{"compound": "the gas-phase ion-pair formation e⁻ + TiCl3I → TiCl2I⁺ + Cl⁻ + e⁻", "method": "CCSD(T)//ωB97X-D3(BJ)", "remark": "not checked against measurements; some of this molecule's thresholds have a large triples correction", "minimum energy thermochemically required for the reaction at 0 K [eV]": 9.00}
{"compound": "gas-phase negative ion formation via e⁻ + SiF(NH2) → Si(NH2) + F⁻", "method": "CCSD(T)//ωB97X-D3(BJ)", "remark": "not checked against measurements", "minimum energy thermochemically required for the reaction at 0 K [eV]": 2.99}
{"compound": "gas-phase dissociative electron attachment e⁻ + GeH3(tBu) → GeH2(tBu) + H⁻", "method": "ωB97M-V//ωB97X-D3(BJ)", "remark": "not checked against measurements", "minimum energy thermochemically required for the reaction at 0 K [eV]": 2.80}
{"compound": "gas-phase dissociative ionization e⁻ + SnMeBr → SnMe + Br⁺ + 2 e⁻", "method": "PBE0-D3(BJ)//ωB97X-D3(BJ)", "remark": "not checked against measurements", "minimum energy thermochemically required for the reaction at 0 K [eV]": 15.22}
{"compound": "the gas-phase dissociative electron attachment e⁻ + HfF(NH3) → Hf(NH3) + F⁻", "method": "PBE0-D3(BJ)//ωB97X-D3(BJ)", "remark": "not checked against measurements", "minimum energy thermochemically required for the reaction at 0 K [eV]": 3.81}
{"compound": "gas-phase electron-impact dissociative ionization W(PH3) + e⁻ → PH3⁺ + W + 2e⁻", "method": "r2SCAN-D4//ωB97X-D3(BJ)", "remark": "not checked against measurements; includes a large, rough spin-orbit shift; a ground state's spin is unsure; the neutral has a lower form", "minimum energy thermochemically required for the reaction at 0 K [eV]": 10.24}
{"compound": "electron-impact cracking of SiClI2 gas to SiI2⁺ + Cl + 2e⁻", "method": "r2SCAN-D4//ωB97X-D3(BJ)", "remark": "not checked against measurements", "minimum energy thermochemically required for the reaction at 0 K [eV]": 11.66}
{"compound": "gas-phase reaction e + GaCl3(AsH3) → GaCl2(AsH3) + Cl⁺ + 2e", "method": "r2SCAN-D4//ωB97X-D3(BJ)", "remark": "not checked against measurements", "minimum energy thermochemically required for the reaction at 0 K [eV]": 17.26}
{"compound": "gas-phase dissociative electron attachment e⁻ + 4-ClC6H4NH2 → C6H4Cl (SMILES Clc1cc[c]cc1) + NH2⁻", "system": "parent molecule: 4-chloroaniline", "method": "PBE0-D3(BJ)//ωB97X-D3(BJ)", "remark": "not checked against measurements", "minimum energy thermochemically required for the reaction at 0 K [eV]": 3.89}
{"compound": "gas-phase negative ion formation via e⁻ + RhHF2 → RhF2 + H⁻", "method": "ωB97M-V//ωB97X-D3(BJ)", "remark": "not checked against measurements", "minimum energy thermochemically required for the reaction at 0 K [eV]": 1.23}
{"compound": "gas-phase electron-impact dissociative ionization MnH(CO)4 + e⁻ → CO⁺ + MnH(CO)3 + 2e⁻", "method": "B2GP-PLYP-D3(BJ)//ωB97X-D3(BJ)", "remark": "not checked against measurements; the double hybrid and the other functionals disagree; a ground state's spin is unsure; spin-contaminated", "minimum energy thermochemically required for the reaction at 0 K [eV]": 16.56}
{"compound": "gas-phase dissociative ionization e⁻ + HNsBu2 → CH3CH2CH(CH3)NHC(CH3)CH2CH3 + H⁺ + 2 e⁻", "system": "parent molecule: di-sec-butylamine", "method": "ωB97M-V//ωB97X-D3(BJ)", "minimum energy thermochemically required for the reaction at 0 K [eV]": 17.25}
{"compound": "the gas-phase dissociative electron attachment e⁻ + CH2ClI → CH2Cl + I⁻", "method": "PBE0-D3(BJ)//ωB97X-D3(BJ)", "remark": "not checked against measurements", "minimum energy thermochemically required for the reaction at 0 K [eV]": -0.91}
{"compound": "the gas-phase dissociative ionization e⁻ + WCl5(NHMe) → WCl5⁺ + NHMe + 2 e⁻", "method": "r2SCAN-D4//ωB97X-D3(BJ)", "remark": "not checked against measurements", "minimum energy thermochemically required for the reaction at 0 K [eV]": 10.65}
{"compound": "electron-induced heterolytic cleavage TaF3 → TaF2⁺ + F⁻ in the gas phase", "method": "CCSD(T)//ωB97X-D3(BJ)", "remark": "not checked against measurements", "minimum energy thermochemically required for the reaction at 0 K [eV]": 11.36}
{"compound": "the gas-phase dissociative ionization e⁻ + SiMe2(nPr) → SiMe(nPr)⁺ + CH3 + 2 e⁻", "method": "CCSD(T)//ωB97X-D3(BJ)", "remark": "not checked against measurements", "minimum energy thermochemically required for the reaction at 0 K [eV]": 10.21}